Computed values

Within SevenNet-0 (machine-learned potential), As4 Be1 Ge1 Si1 Zn1 (space group I-4) is found to have a lowest optical phonon frequency at Γ (imaginary shown as negative) of 73.37 1/cm.
Within r2SCAN, Ca3 O6 Se1 (space group R-3) is found to have a lowest optical phonon frequency at Γ (imaginary shown as negative) of 127.5 1/cm.